Computed values

| Crystal | Symmetry | Case | Theory | Remark | Cell volume per atom [Å3/atom] |
|---|---|---|---|---|---|
| SnGe4Se5 | Immm | - | SevenNet-l3i5 (machine-learned potential) | - | 24.0 |
| IrCr5 | P4/mmm | +3% biaxial strain in the (001) plane | DFT-PBEsol | doubtful | 12.1 |
| Ga6MoNb | P4/mmm | - | r2SCAN+rVV10 | - | 15.2 |
| FeGe2 (iron digermanide) | I4/mcm | -0.75% uniaxial strain along [001] | DFT-PBEsol | - | 13.7 |
| ZnPt6Nb | P4/mmm | - | SevenNet-0 (machine-learned potential) | - | 15.7 |
| CdMnPbF6 | P312 | - | DFT-PBEsol | - | 16.0 |
| HfSnPtSe6 | R3 | at 2 GPa | PET-OMat-S+D3(BJ) (machine-learned potential) | - | 22.6 |
| chalcopyrite magnesium germanium arsenide | - | - | DFT-r2SCAN | - | 24.6 |